First-principles data

r2SCAN predicts that a sheet of MoReS4 in Pmmn (1 layer) has a calculated Eg of 0.00 eV.
LDA gives an orthorhombic ZnGeN₂(1 0 0) slab in Pna2₁ (13.5 Å thin film) a calculated Eg of 1.09 eV. Measurements on bulk ZnGeN2 (Pna21) find a band gap of 3.4 eV (photoluminescence).
PBE0@PBE gives cubic ZnTe a calculated Eg of 2.91 eV. When it is measured, the band gap is 2.28 eV (298 K).
LDA (VWN) predicts that a (010) film of ScInN2 (about 9 Å thick) has a calculated Eg of 1.40 eV.
HSE06@PBE gives an orthorhombic Cd₃SSeTe(1 0 0) slab in Imm2 (4.4 Å thin film) a calculated Eg of 2.33 eV.
r2SCAN gives a rhombohedral Al₂O₃(112̄0) slab in R3m (6.0 Å thin film) a calculated Eg of 4.83 eV. As measured, bulk Al2O3 (corundum, R-3c) has a band gap of 9.1 eV (300 K, normal-incidence specular reflectance).
PBEsol predicts that monoclinic Pt₆CoNiSi₈ in Cm has a calculated Eg of 0.00 eV.
WC gives an epsilon-Au₃In(0 0 1) slab (10.2 Å thin film) a calculated Eg of 0.00 eV.
PBE predicts that an orthorhombic TaNb₂CN₂(0 1 0) slab in Imm2 (4.4 Å thin film) has a calculated Eg of 0.00 eV.
HSE06@PBE predicts that a sheet of SnPtS2Se2 in Pm (3 layers) has a calculated Eg of 1.27 eV.
LDA predicts that PbMg2S3O12 in P63/m has a calculated Eg of 4.15 eV.
HSE06@PBE predicts that a nanosheet of tetragonal BiOCl (2-layer-thick film) has a calculated Eg of 3.67 eV. Experiment gives bulk BiOCl (tetragonal, P4/nmm) a band gap of 3.2 eV.
HSE06@PBE gives a cubic PbF₂(1 1 1) slab (17.0 Å thin film) a calculated Eg of 5.53 eV. In experiments on bulk PbF2 (cubic, Fm-3m), the band gap is 5.0 eV.
PBE+D3(BJ) gives monoclinic MoCrO₅S in Pm a calculated Eg of 1.18 eV.
HSEsol gives an orthorhombic ordered Ba₀.₅Sr₀.₅ZnOS(0 1 0) slab in Amm2 (3.9 Å thin film) a calculated Eg of 3.87 eV.
RPBE predicts that an orthorhombic ordered LiBiSe₁.₅S₀.₅(1 0 0) slab in Imm2 (11.2 Å thin film) has a calculated Eg of 0.84 eV.